| crystal | space group | system | functional | remark | isotropic ¹⁴N hyperfine coupling a [MHz] | axial ¹⁴N hyperfine coupling b (A∥ = a + 2b) [MHz] |
|---|---|---|---|---|---|---|
| β-Si₃N₄ | P6₃/m, hexagonal | N vacancy (V_N), charge -2, spin 1/2, on the N site with 3 Si at a mean 1.74 Å, about Cs symmetry, nucleus: N with 3 Si at 1.73 to 1.74 Å, 3.4 Å from the atom with the most spin, mean of 2 alike | r²SCAN on HSE06 geometries | in a test radical the isotropic part was over 25% off the all-electron value | 3.05 | 0.68 |
| GaN | - | O–F defect pair (O_N–Fᵢ), charge +1, spin 1/2, about C1 symmetry, nucleus: N with 3 Ga at 1.89 to 1.95 Å, with the most spin | r²SCAN on HSE06 geometries | this charge is never the stable one; in a test radical the isotropic part was over 25% off the all-electron value | 58.5 | 38.9 |